At the hybrid DFT (HSE06) level, the (101) surface of CuSn4 (P4/nbm) (8.6 Å film) shows a theoretical Eg of 0.00 eV.